Crystal, Case, Theory, Remark, "log10 of the net turnover frequency in s⁻¹ at 150 °C, neglecting competing reactions", "log10 of the net turnover frequency in s⁻¹ at 250 °C, neglecting competing reactions", "log10 of the net turnover frequency in s⁻¹ at 350 °C, neglecting competing reactions"
amorphous HfO2 surface with 6.7 F atoms per nm², "reaction HfCl4 → HfCl4* (between the inhibitors) at a full inhibitor layer of aniline (bound by aniline → aniline*; 3.3 per nm²), less one molecule per cell,, supercell area 1.19 nm², p_gas = 10 Pa", transition-state theory on HSE06-D3(BJ)//r2SCAN+rVV10, "not checked against measurements; a lower path may exist; from a constrained structure, not a true saddle; one patch of a glass that a learned potential made; the product can fall back, so it assumes a further step that takes 1 s; the slab has a lower form; the top may be a constrained point on the way into the layer; with estimated vibrations", 4.1, 4.1, 3.4